When NbLuO$_4$ (F$\bar{4}$3m) is calculated with r²SCAN+D3(BJ) (remark: doubtful), the reciprocal of the direction-averaged inverse hole effective mass is 2.017 m₀.

We ran GGA-PBEsol on AlInB$_2$N$_4$ (I$\bar{4}$2m) (remark: doubtful) and found that its reciprocal of the direction-averaged inverse hole effective mass is 0.604 m₀.

We ran WC on AlGa$_3$In$_2$P$_6$ (P$\bar{4}$m2) and found that its reciprocal of the direction-averaged inverse hole effective mass is 0.208 m₀.

When Ga$_2$Ca$_3$As$_4$ (C2/c) is calculated with GGA-PBEsol, the reciprocal of the direction-averaged inverse hole effective mass is 0.182 m₀, the Voigt–Reuss–Hill shear modulus is 29.36 GPa, the Hill Young's modulus E$_H$ is 74.01 GPa, the ν$_{VRH}$ is 0.260 and the longitudinal acoustic velocity (polycrystalline average) is 4.558 km s⁻¹.

When ZnAgAsO$_4$ (I$\bar{4}$) is calculated with PBEsol+D3 (remark: doubtful), the reciprocal of the direction-averaged inverse hole effective mass is 2.084 m₀.

We ran DFT-LDA on MgCaSe$_2$ (R$\bar{3}$m) and found that its reciprocal of the direction-averaged inverse hole effective mass is 0.371 m₀.

We ran r²SCAN on AlTlCu$_2$S$_4$ (I$\bar{4}$) and found that its reciprocal of the direction-averaged inverse hole effective mass is 0.271 m₀ and its maximum zone-centre phonon frequency ω$_{max}$ of the modelled cell is 416.6 1/cm.

When NaKRbP (P6$_3$mc) is calculated with GGA-PBEsol, the reciprocal of the direction-averaged inverse hole effective mass is 1.003 m₀, the Voigt–Reuss–Hill shear modulus is 10.11 GPa, the Hill Young's modulus E$_H$ is 25.31 GPa, the elastic tensor component C$_{11}$ is 35.01 GPa and the elastic tensor component C$_{12}$ is 12.46 GPa.

We ran vdW-DF3-opt1 on YGa4AlP6 (P3m1) and found that its reciprocal of the direction-averaged inverse hole effective mass is 0.345 m₀.

We ran PBEsol+U on CaSb$_2$TiO$_6$ (R3) and found that its reciprocal of the direction-averaged inverse hole effective mass is 3.389 m₀.

We ran r²SCAN+D3(BJ)-ATM on YNa$_2$SbTe$_4$ (P2/m) and found that its reciprocal of the direction-averaged inverse hole effective mass is 0.326 m₀.

We ran r²SCAN on Ag$_2$MgGeSe$_4$ (I$\bar{4}$) and found that its reciprocal of the direction-averaged inverse hole effective mass is 0.379 m₀.